r2SCAN+U predicts that SrFe(SeO4)2 (P-1) has a mean Bader basin volume (Sr) of 17.7 Å³, a mean Bader basin volume (Fe) of 9.5 Å³, a mean Bader basin volume (Se) of 8.1 Å³ and a mean Bader basin volume (O) of 14.1 Å³.

DFT-r2SCAN predicts that MgZn4O5 (P3m1) has a mean Bader basin volume (Mg) of 5.0 Å³, a mean Bader basin volume (Zn) of 10.5 Å³ and a mean Bader basin volume (O) of 14.2 Å³.

r2SCAN+rVV10 gives C8H12O2 (P-1) a mean Bader basin volume (C) of 7.7 Å³, a mean Bader basin volume (H) of 6.2 Å³ and a mean Bader basin volume (O) of 16.8 Å³.

DFT-r2SCAN predicts that EuPt4B (P6/mmm) has a mean Bader basin volume (Eu) of 17.7 Å³, a mean Bader basin volume (Pt) of 18.7 Å³ and a mean Bader basin volume (B) of 6.2 Å³.